## half-Heusler ScPtSb (F-43m)
r2SCAN results
formation energy per atom: -1.31 eV/atom

## TlIn5Se8 (C2/m)
r²SCAN+rVV10 results
formation energy per atom: -0.67 eV/atom

## Sc2PtSn (Pnma)
r2SCAN results
formation energy per atom: -1.03 eV/atom

## TiNi3Si2 (P6/mmm)
r2SCAN results
formation energy per atom: -0.56 eV/atom